Computed values

r2SCANh predicts that Ba$_{24}$Hf$_{5}$ReO$_{36}$ [P$\bar{3}$] (remark: the magnetic order is undecided) has a net magnetic moment μ of 0.05 μB per atom.

G₀W₀@r2SCAN (with r2SCAN's spin-orbit coupling added) gives Ga$_{4}$Sb$_{3}$As [I$\bar{4}$2m] a calculated E$_{g}$^dir (G0W0+SOC) of 0.65 eV and a calculated G₀W₀+SOC gap difference E$_{g}$(direct) − E$_{g}$(fundamental) of 0.00 eV.

r2SCAN+rVV10 gives Zn$_{2}$GaO$_{2}$N [Cmc2$_{1}$] a heat of formation of -1.35 eV/atom.

r2SCAN predicts that CsNaSe(001) [P4/nmm] has a surface formation energy of 0.14 J m⁻².

HSE06 predicts that NaLiTe [P4/nmm] has a calculated energy gap of 3.12 eV.

HSE06 predicts that Ba$_{5}$Ti$_{2}$W$_{2}$O$_{15}$ [P$\bar{3}$m1] has a calculated energy gap of 3.66 eV.

r2SCAN predicts that MgSc$_{5}$N$_{6}$(10$\bar{1}$) [C2/m] has a surface formation energy of 1.31 J m⁻².

r2SCAN gives AgPtPS$_{2}$ [Cmc2$_{1}$] a V/N of 18.4 A^3/atom.